DFT results

crystal; space group; system; method; remark; surface energy [J/m2]
AlAuHf(110) surface; F4̄3m, No. 216; -; DFT (r2SCAN); may be polar; 2.04
Na₂CuS₂O₈(001) surface; P1̄, No. 2; -; r2SCAN+U+rVV10; -; 0.23
MgSnO₄H₂(001) surface; Pm, No. 6; -; r2SCAN+rVV10; -; 0.72
Rb32AcTi7O31F; P1; (100) surface; DFT (r2SCAN); -; 0.41
Cu3Ga2Al2; P4/mmm; (103) surface; DFT (r2SCAN); -; 0.86
β-YF3-type SmF₃(111) surface; -; -; DFT (r2SCAN); -; 0.84
chalcopyrite SnZnAs₂(116) surface; -; -; r2SCAN+rVV10; -; 0.87
AlTi₂GeSi₂(111) surface; Amm2, No. 38; -; DFT (r2SCAN); -; 1.68
tetragonal Pb₃O₄(100) surface; -; -; DFT (r2SCAN); -; 0.32
Mo₂SiSe₂S₄(061) surface; Cmm2, No. 35; -; r2SCAN+rVV10; may be polar; 0.55
Pd₂RhCa₃Sr₃(010) surface; Pnma, No. 62; -; DFT (r2SCAN); -; 0.60
Mg₂Ca₇N₆(100) surface; C2/m, No. 12; -; r2SCAN+U; -; 0.88
Al₃AgLa(100) surface; I4mm, No. 107; -; DFT (r2SCAN); -; 1.20
Cu₂SiSe₃(010) surface; P1, No. 1; -; DFT (r2SCAN); -; 0.33
Ba2AlNbO6; R-3m; (11-20) surface; DFT (r2SCAN); -; 1.04
ordered Hf₂.₅Zr₀.₅N₂(011) surface; Pmmm, No. 47; -; DFT (r2SCAN); -; 2.16
La₄Si₃(100) surface; I4̄3d, No. 220; -; r2SCAN+rVV10; -; 1.11
Nb₂Sn₂O₇(110) surface; P1̄, No. 2; -; r2SCAN+rVV10; -; 0.62
Ta3W5Mo4; C2/m; (11-1) surface; DFT-PBEsol; -; 3.29
SnTa₃₆Si₁₇C₁₈(0001) surface; P6̄m2, No. 187; -; DFT (r2SCAN); -; 2.58
Ba5NiPd3Zn; Cmc21; (010) surface, no spin; DFT (r2SCAN); -; 0.25
V₇NbTi₆S₂₆(011̄1) surface; P3̄, No. 147; -; DFT (r2SCAN); -; 0.34
MgTlLi₂SbSe₄(001) surface; Cm, No. 8; -; r2SCAN+rVV10; -; 0.30
ordered Zr₂W₁.₅Mo₁.₅Re(112̄3) surface; R3̄m, No. 166; -; DFT (r2SCAN); -; 3.08
Ca2MgPd13Si2; R3m; (01-12) surface; DFT (r2SCAN); -; 1.26
Al6ON5Cl; Cc; (310) surface; r2SCAN+rVV10; may be polar; 1.74
Ga₄ZrTm(111̄) surface; C2/m, No. 12; -; DFT (r2SCAN); -; 1.28
Ag3TaTe2Se2; F-43m; (311) surface; r2SCAN+rVV10; may be polar; 0.54
Ta7Nb12N20; P-6m2; (0001) surface; DFT (r2SCAN); -; 1.10
MgTi6Ru7; R-3; (8-3-52) surface; DFT (r2SCAN); -; 2.83
Ni2B; I4/mcm; (101) surface, no spin; DFT (r2SCAN); -; 2.51
Hg₂Au(101̄1) surface; P6₃/mmc, No. 194; -; r2SCAN+rVV10; perhaps lowered by a distortion; 0.45